Computed values

amorphous In2O3, In atom (neighbours O at 2.05, 2.06, 2.19 and 2.48 Å; H at 1.82 Å; nearest metal In at 3.14 Å; 1.82 Å from the defect) at an O vacancy holding two H (charge +2; as one H on metal and a hydroxyl; the missing O was bonded to 4 In; nearest metals In at 2.0 Å, In at 2.3 Å, In at 2.4 Å, In at 2.9 Å and In at 4.0 Å) / r2SCAN (remark: not checked against measurements; a learned potential made the glass; without the cell's charged background, about 0.2 eV higher per unit of positive charge; with the core hole its sign may differ) / initial-state In 1s core-level binding energy shift relative to the In average in the defect-free film 0.87 eV / change in the atom's initial-state In 1s binding energy on introducing the defect 0.52 eV
amorphous In-Zn oxide (In:Zn = 5:1), In atom (bonded to 5 O; 2.52 Å from the defect) at an O vacancy holding two H (charge +2; as one H on metal and a hydroxyl; the missing O was bonded to 2 In and 1 Zn; nearest metals Zn at 1.8 Å, In at 2.2 Å, In at 2.5 Å, In at 3.4 Å and In at 3.4 Å) / r2SCAN (remark: not checked against measurements; a learned potential made the glass; without the cell's charged background, about 0.2 eV higher per unit of positive charge; with the core hole its sign may differ) / initial-state In 1s core-level binding energy shift relative to the In average in the defect-free film 0.33 eV / change in the atom's initial-state In 1s binding energy on introducing the defect 0.02 eV
amorphous In-Zn mixed oxide with a molar In-to-Zn ratio of 1:3, In atom (bonded to 4 O and 1 H; to 5 O without the defect; 1.83 Å from the defect) at an O vacancy holding one H (charge +1; as H on metal; the missing O was bonded to 1 In and 3 Zn; nearest metals In at 1.8 Å, Zn at 2.1 Å, Zn at 2.2 Å, Zn at 2.2 Å and In at 3.3 Å) / r2SCAN (remark: not checked against measurements; a learned potential made the glass; without the cell's charged background, about 0.2 eV higher per unit of positive charge; with the core hole its sign may differ) / initial-state In 1s core-level binding energy shift relative to the In average in the defect-free film 0.06 eV / change in the atom's initial-state In 1s binding energy on introducing the defect 0.60 eV
amorphous mixed oxide of indium, gallium and zinc in the atomic proportions 3:2:1, In atom (bonded to 5 O; 3.61 Å from the defect) at an O vacancy holding one H (charge -1; as H on metal; the missing O was bonded to 1 In and 2 Ga; nearest metals Ga at 1.8 Å, In at 2.4 Å, Ga at 2.8 Å, In at 3.4 Å and Ga at 3.5 Å) / r2SCAN (remark: not checked against measurements; a learned potential made the glass; it may ionize in a larger cell; metals trap two of the electrons, and in HSE06 such forms are almost never as stable as charge +1; without the cell's charged background, about 0.2 eV higher per unit of positive charge; with the core hole its sign may differ) / initial-state In 1s core-level binding energy shift relative to the In average in the defect-free film -0.14 eV / change in the atom's initial-state In 1s binding energy on introducing the defect -0.02 eV